Simulation summary

DFT-r2SCAN run on intermetallic Mg16InAl12 (Cm, monoclinic) finished: electrons per atom (filled shells, In 5s) = 1.4, band centre from the Fermi level (filled shells, In 5s) = -5.67 eV, electrons per atom (filled shells, In 5p) = 2.8, band centre from the Fermi level (filled shells, In 5p) = -3.43 eV, electrons per atom (filled shells, Al 3p) = 3.0, band centre from the Fermi level (filled shells, Al 3p) = -3.30 eV
r²SCAN+rVV10 run on K5NaBr6 (potassium sodium bromide) (C2/m, monoclinic) finished: electrons per atom (filled shells, K 3p) = 6.0, band centre from the valence band top (filled shells, K 3p) = -11.44 eV, electrons per atom (filled shells, Br 4p) = 5.8, band centre from the valence band top (filled shells, Br 4p) = -0.56 eV